At the r2SCAN+rVV10 level, MgCp2 adsorbed on fluorinated wurtzite ZnO(10-10), with 11.9 F per nm² (coverage 0.75 per nm², reacted: split into MgC5H5 (on F and O) and C5H5 (on Zn), 5 Mg-C bonds opened) (remark: not checked against measurements; the surface is metastable, as it has a lower form; other products may be lower) shows a reactive chemisorption energy, gas-phase reference (negative = exothermic) of -2.64 eV.